compound  symmetry  theory  calculated absorption edge offset above Eg [eV]  direct absorption edge (α = 10 μm⁻¹) [eV]  direct-transition absorption coefficient α(589 nm) [per μm]  ideal solar cell efficiency for a 0.5 μm thick absorber with direct absorption only [%]
Ga2Se5  No. 12  r²SCAN+rVV10 shifted to the HSE06 gap  0.54  2.58  0.00  11.9